{"compound": "V_O with 2 added H near the a-Hf0.5Zr0.5O2/a-SiO2 interface", "system": "1.2 angstroms inside the Hf0.5Zr0.5O2 (amorphous) from interface 1", "method": "HISS", "remark": "one site in one model; a metastable level in HSE06; the passivant doesn't stay bonded at the defect; a nearby site is lower; a lower state of another sort isn't counted; its depth differs with its charge; the same calculation in HSE06 missed its lab check", "transition level above valence band of amorphous Hf0.5Zr0.5O2 (+4/+3) [eV]": 4.90}